- K4HgAs2 (space group R-3m): DFT-r2SCAN net magnetic moment μ 0.0 μB per atom
- alpha-lithium metagallate: r²SCAN+rVV10 net magnetic moment μ 0.0 μB per atom
- tetragonal Bi5F (space group No. 119): r²SCAN+rVV10 integrated solar absorptance A_sol of an optically flat surface 11 %, plasmonic quality factor −ε1/ε2 at 633 nm 0.75, optical reflectance for 633 nm light 90 %
- K5NaO2Cl2 (space group Amm2): r²SCAN+rVV10 ΔHf -1.6 eV/atom
- orthorhombic TiGeO4 (space group No. 65), temperature: 300, grain: 20: DFT-r2SCAN LTC in the direction of easiest heat flow at 300 K from the phonon Boltzmann equation at the r2SCAN level 29.31 W/m·K, average lattice thermal conductivity κL at 300 K without isotope scattering (Boltzmann transport equation, r2SCAN) 19.75 W/m·K, four-phonon contribution to the total scattering rate of heat-carrying phonons at 300 K (BTE, r2SCAN) 7 %, thermal-conductivity-weighted median phonon mean free path at 300 K from r2SCAN BTE calculations 23.2 nm
- sulvanite-type copper vanadium selenide: AMSET without the carriers' screening of phonons (r²SCAN's bands fitted to HSE06's, with spin-orbit coupling) AMSET-calculated electron mobility μe at 300 K 30 cm²/(V s), peak n-type thermoelectric power factor S²σ at 300 K from AMSET 16.3 μW/(cm K²), AMSET thermopower at n = 10¹⁹ cm⁻³ and T = 300 K -490 μV/K, electrical conductivity σ calculated with AMSET for 10¹⁹ cm⁻³ electron doping at 300 K 21 S/cm, peak dimensionless figure of merit for electron carriers at 300 K with an assumed phonon thermal conductivity κph 0.40, AMSET-calculated n-type mobility at 300 K along the axis with the second-highest mobility 30 cm²/(V s)
- orthorhombic TlCrO3 (space group No. 62): DFT-r2SCAN ΔHf -1.6 eV/atom
- orthorhombic CuSi2P3 (space group No. 44): r²SCAN+rVV10 ρ_calc 3.32 g/cm3, E_hull (compound itself excluded from the hull) 5 meV atom⁻¹, cohesion energy 4.33 eV/atom